First-principles data

Crystal & Symmetry & Case & Functional & Result \\
\hline
W$_3$GaAl$_3$Ge$_2$ & C2, no. 5 & (001)-oriented surface, slab thickness = 13.3 Å & PET-OMat-S (machine-learned potential) & surface formation energy 1.75 J/m2 \\
Sc$_4$P$_3$Te & P6$_3$/mmc, no. 194 & nitrogen on the phosphorus site (site 1 of 2), on 1 of 18 sublattice sites & r²SCAN+SOC & DOS within ~0.4 eV of E$_F$ 0.262 states/eV per atom \\
Rh3Ga5 & P-1 & Ge substituting for Ga (site 3 of 5), 1 in 20 & GGA-PBEsol & substitution energy 0.34 eV \\
Ga$_2$SbS$_4$ & I4/m, no. 87 & (100)-oriented surface, slab thickness = 10.8 Å & GGA-PBEsol & work function 5.52 eV \\
Y4Ir2Pd & R-3m & (10-11) surface, 8.2 Å film & GGA-PBEsol & surface formation energy 1.45 J/m2 \\
SnTaVS$_6$ & Cm, no. 8 & - & rev-vdW-DF2 & DOS within ~0.2 eV of E$_F$ 0.418 states/eV per atom; near-E$_F$ spin polarization 30.80 %; largest on-site spin moment 0.859 Bohr magnetons \\
VPd$_6$Cu$_5$ & Cmmm, no. 65 & (010)-oriented surface, slab thickness = 17.5 Å & r²SCAN+SOC & DOS within ~0.2 eV of E$_F$ 0.509 states/eV per atom \\
BaPt$_2$GeBi & P2$_1$/m, no. 11 & (100)-oriented surface, slab thickness = 9.5 Å & r²SCAN+SOC & work function 3.45 eV \\